Computed values

According to DFT-r2SCAN, an O atom (bonded to 2 Ga and 1 Zn; 3.66 Å from the defect) at interstitial H (charge -1; as a hydroxyl; nearest metals Ga at 2.4 Å, Zn at 2.5 Å, Zn at 2.6 Å, Zn at 2.6 Å and Ga at 2.7 Å) in amorphous GaZnO_x (Ga/Zn = 2/1) (remark: not checked against measurements; a learned potential made the glass; metals trap two of the electrons; includes a lasting rearrangement of the glass; without the cell's charged background, about 0.2 eV higher per unit of positive charge; with the core hole its sign may differ) has an initial-state O 1s binding-energy shift (relative to its element's mean in the defect-free film) of 0.20 eV and an initial-state O 1s binding-energy shift (relative to the same atom without the defect) of 0.14 eV.
According to DFT-r2SCAN, an O atom (bonded to 1 In, 2 Ga and 1 Zn; 2.93 Å from the defect) at an O vacancy with one H 2.1 Å away (charge -1; as H on metal; the missing O was bonded to 2 Ga and 1 Zn; the metals nearest to the vacant site are Ga at 1.6 Å, Zn at 1.9 Å, Ga at 1.9 Å, Ga at 2.7 Å and Zn at 3.4 Å) in amorphous In-Ga-Zn-O (In:Ga:Zn = 2:1:1) (remark: not checked against measurements; a learned potential made the glass; it may ionize in a larger cell; metals trap two of the electrons, and in HSE06 such forms are almost never as stable as charge +1; without the cell's charged background, about 0.2 eV higher per unit of positive charge; with the core hole its sign may differ) has an initial-state O 1s binding-energy shift (relative to its element's mean in the defect-free film) of 0.39 eV and an initial-state O 1s binding-energy shift (relative to the same atom without the defect) of -0.22 eV.
According to DFT-r2SCAN, an O atom (bonded to 3 In and 1 Zn; 2.62 Å from the defect) at an O vacancy holding one H (charge -1; as H on metal; the missing O was bonded to 2 In and 1 Ga; nearest metals In at 1.8 Å, In at 1.8 Å, Ga at 2.1 Å, In at 3.1 Å and Ga at 3.2 Å) in amorphous In-Ga-Zn-O (In:Ga:Zn = 4:2:3) (remark: not checked against measurements; a learned potential made the glass; it may ionize in a larger cell; metals trap two of the electrons, and in HSE06 such forms are almost never as stable as charge +1; without the cell's charged background, about 0.2 eV higher per unit of positive charge; with the core hole its sign may differ) has an initial-state O 1s binding-energy shift (relative to its element's mean in the defect-free film) of 0.12 eV and an initial-state O 1s binding-energy shift (relative to the same atom without the defect) of -0.12 eV.
According to DFT-r2SCAN, an O atom (bonded to 4 In; 2.94 Å from the defect) at an O vacancy (charge +2; the missing O was bonded to 4 In; nearest metals In at 2.3 Å, In at 2.7 Å, In at 2.7 Å, In at 2.9 Å and In at 3.5 Å) in amorphous InZnO_x (In/Zn = 5/1) (remark: not checked against measurements; a learned potential made the glass; includes a lasting rearrangement of the glass; without the cell's charged background, about 0.2 eV higher per unit of positive charge; with the core hole its sign may differ) has an initial-state O 1s binding-energy shift (relative to its element's mean in the defect-free film) of 0.37 eV and an initial-state O 1s binding-energy shift (relative to the same atom without the defect) of 0.16 eV.
According to DFT-r2SCAN, an O atom (bonded to 1 In and 3 Zn; 3.04 Å from the defect) at an O vacancy (charge 0; the missing O was bonded to 2 In and 2 Zn; nearest metals In at 1.8 Å, Zn at 1.8 Å, Zn at 2.5 Å, In at 2.7 Å and Zn at 3.1 Å) in amorphous InZnO_x (In/Zn = 1/2) (remark: not checked against measurements; a learned potential made the glass; with the core hole its sign may differ) has an initial-state O 1s binding-energy shift (relative to its element's mean in the defect-free film) of 0.16 eV and an initial-state O 1s binding-energy shift (relative to the same atom without the defect) of 0.18 eV.
At the DFT-r2SCAN level, an O atom (bonded to 1 Ga and 2 Zn; 2.86 Å from the defect) at two interstitial H from a split H2 (charge 0; as one H on metal and a hydroxyl; the metals nearest to either H are Zn at 1.7 Å, Zn at 1.8 Å, Ga at 2.3 Å, Zn at 2.5 Å and In at 2.7 Å) in amorphous In-Ga-Zn-O (In:Ga:Zn = 1:3:6) (remark: not checked against measurements; a learned potential made the glass; with the core hole its sign may differ) shows an initial-state O 1s binding-energy shift (relative to its element's mean in the defect-free film) of -0.49 eV and an initial-state O 1s binding-energy shift (relative to the same atom without the defect) of 0.34 eV.
At the DFT-r2SCAN level, an O atom (bonded to 1 In and 2 Ga; 3.85 Å from the defect) at an O vacancy (charge +2; the missing O was bonded to 2 Ga and 1 Zn; nearest metals Ga at 1.9 Å, Zn at 2.1 Å, Ga at 2.6 Å, Ga at 3.4 Å and Ga at 3.4 Å) in amorphous In-Ga-Zn oxide (In:Ga:Zn = 1:4:1) (remark: not checked against measurements; a learned potential made the glass; includes a lasting rearrangement of the glass; without the cell's charged background, about 0.2 eV higher per unit of positive charge; with the core hole its sign may differ) shows an initial-state O 1s binding-energy shift (relative to its element's mean in the defect-free film) of -0.15 eV and an initial-state O 1s binding-energy shift (relative to the same atom without the defect) of -0.06 eV.
According to DFT-r2SCAN, an O atom (bonded to 1 In and 2 Ga; to 2 In and 2 Ga without the defect; 3.16 Å from the defect) at an O vacancy with one H 2.3 Å away (charge -1; as H on metal; the missing O was bonded to 3 In and 1 Ga; the metals nearest to the vacant site are Ga at 1.8 Å, In at 2.1 Å, In at 2.3 Å, In at 2.7 Å and Zn at 3.0 Å) in amorphous In-Ga-Zn-O (In:Ga:Zn = 3:1:2) (remark: not checked against measurements; a learned potential made the glass; the structure isn't a minimum in HSE06; it may ionize in a larger cell; metals trap two of the electrons, and in HSE06 such forms are almost never as stable as charge +1; without the cell's charged background, about 0.2 eV higher per unit of positive charge; with the core hole its sign may differ) has an initial-state O 1s binding-energy shift (relative to its element's mean in the defect-free film) of -0.31 eV and an initial-state O 1s binding-energy shift (relative to the same atom without the defect) of -0.41 eV.
At the DFT-r2SCAN level, an O atom (bonded to 2 In and 1 Ga; to 3 In and 1 Ga without the defect; 2.56 Å from the defect) at an O vacancy (charge +2; the missing O was bonded to 3 In and 1 Ga; nearest metals Ga at 2.2 Å, In at 2.3 Å, In at 2.8 Å and Ga at 3.9 Å) in amorphous In-Ga-Zn-O (In:Ga:Zn = 10:1:1) (remark: not checked against measurements; a learned potential made the glass; includes a lasting rearrangement of the glass; without the cell's charged background, about 0.2 eV higher per unit of positive charge; with the core hole its sign may differ) shows an initial-state O 1s binding-energy shift (relative to its element's mean in the defect-free film) of 0.05 eV and an initial-state O 1s binding-energy shift (relative to the same atom without the defect) of -0.04 eV.
According to DFT-r2SCAN, an O atom (neighbours Zn at 1.83 Å (which has 4 O), Zn at 1.86 Å (4 O), Zn at 1.91 Å (4 O); 2.74 Å from the defect) at an O vacancy (charge +2; the missing O was bonded to 1 Ga and 2 Zn; nearest metals Ga at 2.4 Å, Zn at 2.7 Å, Zn at 2.7 Å, Zn at 2.7 Å and Zn at 2.8 Å) in amorphous GaZnO_x (Ga/Zn = 1/5) (remark: not checked against measurements; a learned potential made the glass; without the cell's charged background, about 0.2 eV higher per unit of positive charge; with the core hole its sign may differ) has an initial-state O 1s binding-energy shift (relative to its element's mean in the defect-free film) of -0.78 eV and an initial-state O 1s binding-energy shift (relative to the same atom without the defect) of -0.76 eV.
At the DFT-r2SCAN level, an O atom (bonded to 2 In and 2 Zn; 2.77 Å from the defect) at an O vacancy with one H 2.2 Å away (charge -1; as H on metal; the missing O was bonded to 2 In and 1 Zn; the metals nearest to the vacant site are In at 1.6 Å, In at 1.8 Å, Zn at 2.3 Å, In at 3.2 Å and In at 3.3 Å) in amorphous InZnO_x (In/Zn = 1/1) (remark: not checked against measurements; a learned potential made the glass; the structure isn't a minimum in HSE06; it may ionize in a larger cell; metals trap two of the electrons, and in HSE06 such forms are almost never as stable as charge +1; without the cell's charged background, about 0.2 eV higher per unit of positive charge; with the core hole its sign may differ) shows an initial-state O 1s binding-energy shift (relative to its element's mean in the defect-free film) of -0.32 eV and an initial-state O 1s binding-energy shift (relative to the same atom without the defect) of 0.13 eV.
According to DFT-r2SCAN, an O atom (bonded to 2 Ga and 1 Zn; to 1 In, 2 Ga and 1 Zn without the defect; 3.49 Å from the defect) at an O vacancy (charge +2; the missing O was bonded to 3 In and 1 Ga; nearest metals In at 2.2 Å, In at 2.3 Å, In at 2.5 Å, Ga at 2.6 Å and Ga at 3.1 Å) in amorphous In-Ga-Zn-O (In:Ga:Zn = 2:1:3) (remark: not checked against measurements; a learned potential made the glass; without the cell's charged background, about 0.2 eV higher per unit of positive charge; with the core hole its sign may differ) has an initial-state O 1s binding-energy shift (relative to its element's mean in the defect-free film) of 0.73 eV and an initial-state O 1s binding-energy shift (relative to the same atom without the defect) of -0.23 eV.
At the DFT-r2SCAN level, an O atom (neighbours Zn at 2.03 Å (which has 4 O), In at 2.14 Å (5 O), In at 2.25 Å (6 O), In at 2.29 Å (6 O); 2.67 Å from the defect) at an O vacancy (charge 0; the missing O was bonded to 3 In and 1 Zn; nearest metals In at 1.7 Å, In at 2.2 Å, Zn at 2.3 Å, In at 2.7 Å and Zn at 3.4 Å) in amorphous InZnO_x (In/Zn = 2/1) (remark: not checked against measurements; a learned potential made the glass; it may ionize in a larger cell; with the core hole its sign may differ) shows an initial-state O 1s binding-energy shift (relative to its element's mean in the defect-free film) of 0.29 eV and an initial-state O 1s binding-energy shift (relative to the same atom without the defect) of 0.32 eV.
At the DFT-r2SCAN level, an O atom (bonded to 2 Ga and 1 Zn; 3.06 Å from the defect) at an O vacancy (charge +2; the missing O was bonded to 2 Ga and 1 Zn; nearest metals Ga at 2.1 Å, Ga at 2.5 Å, Zn at 2.6 Å, Ga at 2.9 Å and Ga at 3.3 Å) in amorphous GaZnO_x (Ga/Zn = 5/1) (remark: not checked against measurements; a learned potential made the glass; includes a lasting rearrangement of the glass; without the cell's charged background, about 0.2 eV higher per unit of positive charge; with the core hole its sign may differ) shows an initial-state O 1s binding-energy shift (relative to its element's mean in the defect-free film) of 0.35 eV and an initial-state O 1s binding-energy shift (relative to the same atom without the defect) of 0.24 eV.
According to DFT-r2SCAN, an O atom (bonded to 1 In, 1 Ga and 2 Zn; 2.50 Å from the defect) at an O vacancy holding two H (charge 0; as two H on metals; the missing O was bonded to 1 In, 1 Ga and 2 Zn; nearest metals In at 2.1 Å, Zn at 2.1 Å, Zn at 2.1 Å, Ga at 2.5 Å and Zn at 3.4 Å) in amorphous In-Ga-Zn-O (In:Ga:Zn = 1:1:2) (remark: not checked against measurements; a learned potential made the glass; with the core hole its sign may differ) has an initial-state O 1s binding-energy shift (relative to its element's mean in the defect-free film) of 0.87 eV and an initial-state O 1s binding-energy shift (relative to the same atom without the defect) of 0.14 eV.
According to DFT-r2SCAN, an O atom (bonded to 3 In; to 4 In without the defect; 1.44 Å from the defect) at interstitial H (charge -1; as a hydroxyl; nearest metals In at 2.5 Å, In at 2.7 Å, In at 2.8 Å, In at 2.9 Å and In at 2.9 Å) in amorphous In2O3 (remark: not checked against measurements; a learned potential made the glass; it may ionize in a larger cell; metals trap two of the electrons, and in HSE06 such forms are almost never as stable as charge +1; includes a lasting rearrangement of the glass; without the cell's charged background, about 0.2 eV higher per unit of positive charge; with the core hole its sign may differ) has an initial-state O 1s binding-energy shift (relative to its element's mean in the defect-free film) of -0.29 eV and an initial-state O 1s binding-energy shift (relative to the same atom without the defect) of -0.04 eV.